formula, symmetry, case, theory, remark, result
Ba3Ti4Mn2O15, C2/m, -, PBE+U, -, lattice parameter a 16.88 Å; lattice parameter b 3.920 Å; cell length c 9.631 Å; conventional unit-cell parameter β 103.1 °
Sn2GeSi, P-4m2, at 3 GPa, GGA-PBEsol, -, wavenumber of the lowest-lying optical phonon at the Brillouin zone centre (negative if imaginary) 46.59 cm-1
ice VIII (H2O), -, "+1% biaxial strain in the (001) plane, other dimensions held", PBE+D3(BJ), -, average distance from each atom to its closest neighbor 0.990 Å
InAg, P-6m2, +2.25% uniaxial strain along [11-20], PET-MAD-S 1.6 (machine-learned potential), -, "ΔE vs. the undeformed cell 0.873 meV atom⁻¹; uniaxial stress (+ tensile, − compressive) 0.592 GPa"
AlGaInN3, P6_3mc, -, PET-OMat-S (machine-learned potential), -, wavenumber of the lowest-lying optical phonon at the Brillouin zone centre (negative if imaginary) 58.18 cm-1
Al8EuBa, Cmmm, -, HSE, -, maximum local spin moment 6.717 Bohr magnetons
ZnCoO2, Cm, "-3% biaxial strain in the (001) plane, other dimensions held", GGA-PBEsol, -, degree of spin polarisation around EF -81.15 %; maximum local spin moment 2.491 Bohr magnetons; mean biaxial stress (tension positive) -7.635 GPa
Ga3In2As5, I-4m2, -, GGA-PBEsol, -, wavenumber of the lowest-lying optical phonon at the Brillouin zone centre (negative if imaginary) 45.23 cm-1
Ti2SSe3, -, two-dimensional (2D) nanosheet, LDA, doubtful, E_vac − EF 5.64 eV
BAlN2, P-4m2, -0.5% biaxial strain in the (001) plane, PBE+D3(BJ), -, electron effective mass m* 0.42 m0
ReSTe, -, "two-dimensional (2D) nanosheet, on the lattice of NbSTe", GGA-PBE, -, average distance from each atom to its closest neighbor 2.514 Å; distance between the outermost atomic planes 3.088 Å; mean distance d_avg of the 3 nearest atoms from the Re site 2.421 Å
Al2InAs3, P3m1, -1% biaxial strain in the (0001) plane, GFN1-xTB (tight binding), -, ΔE vs. the undeformed cell 1.497 meV atom⁻¹; mean biaxial stress (tension positive) -1.041 GPa